DFT results

HCOOH adsorbed on Ru(10-15) precovered with 2.4 Me-amd per nm², 1.69 nm² cell, Me-amd: N,N'-dimethylacetamidinate by RPBE//rev-vdW-DF2 (remark: the same calculation in rev-vdW-DF2 missed its lab check on clean surfaces; an adsorbed state may be short-lived; the clean surface's cell may differ in width) => shift in adsorption energy vs. the clean surface (positive if weaker) 0.65 eV
SiH3SiH2SiH2 adsorbed on Si-terminated tetragonal MoSi2(112) precovered with 3.6 (Cp) per nm², cell cross-section 1.65 nm^2 by optB88-vdW//rev-vdW-DF2 (remark: the same calculation in rev-vdW-DF2 missed its lab check on clean surfaces; the layer rearranges into a higher form than its reference, and a lower one may exist; the search may have missed a lower arrangement of the layer; the clean surface's cell may differ in width) => shift in adsorption energy vs. the clean surface (positive if weaker) 0.89 eV
I adatom on N(CH3)2-precovered, Si-terminated TaSi2(10-12) (3.9 N(CH3)2 per nm²), cell cross-section 1.53 nm^2 by rev-vdW-DF2 (remark: this method missed its lab check on clean surfaces; the surface itself rearranges) => shift in adsorption energy vs. the clean surface (positive if weaker) 0.34 eV
AlH(CH3)2* on Al/Ir-terminated IrAl(110) precovered with 2.9 PF3/nm², cell cross-section 1.02 nm^2 by r2SCAN+rVV10//rev-vdW-DF2 (remark: the same calculation in rev-vdW-DF2 missed its lab check on clean surfaces; a bond is so stretched that an adsorbate may be little more than its pieces; it may split as it lands) => shift in adsorption energy vs. the clean surface (positive if weaker) 0.14 eV
Ir(C2H4)2(O2C5H7) adsorbed on CH3-precovered Ir(111) at 6.2 CH3 nm⁻², 1.61 nm² cell, acac: acetylacetonate by r2SCAN+rVV10//rev-vdW-DF2 (remark: the same calculation in rev-vdW-DF2 missed its lab check on clean surfaces; it may split as it lands; it binds differently on the clean surface) => shift in adsorption energy vs. the clean surface (positive if weaker) 2.20 eV
I2 adsorbed on a MnP-type RhSi(011) slab (axes b < a < c), Si-terminated and precovered with 8.8 Cl per nm², cell cross-section 1.58 nm^2 by rev-vdW-DF2 (remark: this method missed its lab check on clean surfaces; an adsorbed state may be short-lived) => shift in adsorption energy vs. the clean surface (positive if weaker) 0.45 eV
Ru(EtCp)2 adsorbed on Al-terminated RuAl(100) precovered with 6.2 CH3 per nm², cell cross-section 1.61 nm^2 by optB88-vdW//rev-vdW-DF2 (remark: the same calculation in rev-vdW-DF2 missed its lab check on clean surfaces; it binds differently on the clean surface) => shift in adsorption energy vs. the clean surface (positive if weaker) -0.13 eV
SiH4 adsorbed on the Si-terminated Mo3Si(110) surface pre-covered by 5.9 I nm⁻², cell cross-section 1.35 nm^2 by r2SCAN+rVV10//rev-vdW-DF2 (remark: the same calculation in rev-vdW-DF2 missed its lab check on clean surfaces; it binds differently on the clean surface) => shift in adsorption energy vs. the clean surface (positive if weaker) 1.35 eV
SiHCl3 adsorbed at Ni/Si-terminated NiSi(111) with 1.9 nm⁻² of pre-adsorbed dmap, 1.54 nm² cell, dmap: 1-dimethylamino-2-propoxide by rev-vdW-DF2 (remark: this method missed its lab check on clean surfaces; the layer has a lower arrangement that the search missed; the clean surface's cell may differ in width) => shift in adsorption energy vs. the clean surface (positive if weaker) 0.01 eV
CH2OH coadsorbed with acac on Rh(211) (acac preadsorbed at 1.7 nm⁻²), 1.78 nm² cell, acac: acetylacetonate by RPBE//rev-vdW-DF2 (remark: the same calculation in rev-vdW-DF2 missed its lab check on clean surfaces; the clean surface's cell may differ in width) => shift in adsorption energy vs. the clean surface (positive if weaker) 0.15 eV
Sc(Me-amd)Cp2 adsorbed on Al/Sc-terminated Al3Sc(111) precovered with 2.0 Me-amd per nm², 2.03 nm² cell, Me-amd: N,N'-dimethylacetamidinate by r2SCAN+rVV10//rev-vdW-DF2 (remark: the same calculation in rev-vdW-DF2 missed its lab check on clean surfaces; it binds differently on the clean surface) => shift in adsorption energy vs. the clean surface (positive if weaker) 0.39 eV
SiH3SiH2 adsorbed on the Ru/Si-terminated (110) facet of RuSi with CsCl-type structure at an Si precoverage of 8.2 per nm², cell cross-section 0.97 nm^2 by optB88-vdW//rev-vdW-DF2 (remark: the same calculation in rev-vdW-DF2 missed its lab check on clean surfaces; the surface itself rearranges; an adsorbed state may be short-lived; a bond is so stretched that an adsorbate may be little more than its pieces; the clean surface was searched harder than the layer) => shift in adsorption energy vs. the clean surface (positive if weaker) 1.29 eV
H2 adsorbed on Ni-terminated δ-Ni2Si(100) (axes b < a < c) precovered with 13.4 Si per nm², 1.05 nm² cell by r2SCAN+rVV10//rev-vdW-DF2 (remark: the same calculation in rev-vdW-DF2 missed its lab check on clean surfaces; it binds differently on the clean surface) => shift in adsorption energy vs. the clean surface (positive if weaker) 0.65 eV
CH3 adsorbed on Si-terminated CoSi2(111) precovered with 3.4 (EtCp) per nm², cell cross-section 1.49 nm^2 by rev-vdW-DF2 (remark: this method missed its lab check on clean surfaces; the layer has a lower arrangement that the search missed; the clean surface's cell may differ in width) => shift in adsorption energy vs. the clean surface (positive if weaker) 0.14 eV
SiH4 adsorbed on Si-terminated NbSi2(10-12) precovered with 13.7 Si per nm², 1.53 nm² cell by optB88-vdW//rev-vdW-DF2 (remark: the same calculation in rev-vdW-DF2 missed its lab check on clean surfaces; an adsorbed state may be short-lived; the layer has a lower arrangement that the search missed; it binds differently on the clean surface) => shift in adsorption energy vs. the clean surface (positive if weaker) 0.34 eV
adsorbed SiH3SiH2 on iPr-amd-precovered (1.3 nm⁻²) Co/Si-terminated CoSi(100), 1.56 nm² cell, iPr-amd: N,N'-diisopropylacetamidinate by rev-vdW-DF2 (remark: this method missed its lab check on clean surfaces; the clean surface's cell may differ in width) => shift in adsorption energy vs. the clean surface (positive if weaker) -0.11 eV
C2 adsorbed on Al/Co-terminated CoAl(110) precovered with 6.6 AlCl per nm², 0.91 nm² cell by rev-vdW-DF2 (remark: this method missed its lab check on clean surfaces; the program warned about an electronic state) => shift in adsorption energy vs. the clean surface (positive if weaker) 0.18 eV
TiCl4 on the Si-terminated TiSi2(111) slab (Strukturbericht C54, initial I adatom density 5.9 per nm²), cell cross-section 1.36 nm^2 by optB88-vdW//rev-vdW-DF2 (remark: the same calculation in rev-vdW-DF2 missed its lab check on clean surfaces; the layer has a lower arrangement that the search missed; it binds differently on the clean surface) => shift in adsorption energy vs. the clean surface (positive if weaker) 0.18 eV
SiH3 adsorbed on the Mo(110) surface with 2.3 preadsorbed Cp ligands per nm², cell cross-section 1.75 nm^2 by optB88-vdW//rev-vdW-DF2 (remark: the same calculation in rev-vdW-DF2 missed its lab check on clean surfaces; the clean surface's cell may differ in width) => shift in adsorption energy vs. the clean surface (positive if weaker) -0.15 eV